Calculated properties

Formula & Space group & System & Functional & Mean outward relaxation of the nearest neighbours around the defect [Å] & Maximum host-atom displacement [Å] \\
\hline
Ti3CrN4 & P4/mmm & neutral Cr vacancy, 32-atom cell & DFT (r2SCAN) & 0.075 & 0.099 \\
c-indium oxide & - & neutral indium-site vacancy (site 2 of 2), periodic cell with 40 atoms & DFT (PBE) & 0.210 & 0.223 \\